Calculated properties

Calculations on MoTa2 (space group #164) with EAM (force field) yield a lowest zone-center optical phonon frequency (negative if imaginary) of 98.31 1/cm.

Calculations on a 2D sheet of CaO4Sb2 (space group #12) (2-layer-thick film) with rVV10 yield a cleavage energy of 0.40 J/m².

With PET-OMat-S (machine-learned potential), we obtain for CuIr4Sb3Sr2 (space group #115) a V/N of 21.3 Å3/atom.

With HSE06, we obtain for Br substituting for Te (site 1 of 4) in TaMoSe2Te2 (space group P3m1) (1 in 12) a DOS within ~0.4 eV of EF of 0.297 states/eV per atom and a spin polarization around the Fermi energy of -10.74 %.

Calculations on Y3Se2 (space group P-3m1) with r2SCAN+SOC yield a DOS within ~0.4 eV of EF of 0.672 states/eV per atom.

Calculations on AuCu2Pd3Sn8 (space group #6) with r2SCAN+D3(BJ)-ATM yield a calculated band gap of 0.00 eV.

With HSE06, we obtain for a slab model of the (010) surface of Ag4AuSn (~9 Å thick, indexed on the ordered crystal's axes, outermost Sn replaced by In) a work function Φ of 4.05 eV.

With HSE06, we obtain for the point defect In_Mn in Cr2MnO6Sn (space group #146) (substituted fraction x = 1/4) (remark: doubtful: the moment doesn't fit the electron count, so bands are partly filled on this k-mesh) a calculated largest energy gap near the Fermi level of 2.972 eV, a calculated gap between the highest occupied and lowest unoccupied levels of 0.000 eV, a total spin moment per cell of 9.75 Bohr magnetons and a largest local magnetic moment (spin contribution) of 4.553 Bohr magnetons.

With PBEsol, we obtain for LaMnSbO6 (space group P312) a V/N of 13.1 Å3/atom.

With HSE06, we obtain for In substituting for Sc in Y4ScS4 (space group I4/m) (1 in 4) a DOS within ~0.4 eV of EF of 0.426 states/eV per atom.

With r²SCAN, we obtain for the point defect Si_C (site 1 of 2) in C3P2Ti5 (space group #166) (substituted fraction x = 1/12) a DOS within ~0.4 eV of EF of 0.387 states/eV per atom.

With HSE06, we obtain for the (10-10) surface of Sc3Cu4Si2 (space group P-62m) (5.5 Å film) (remark: doubtful: it includes the strain energy of another functional's geometry) a surface energy γ of 1.94 J/m².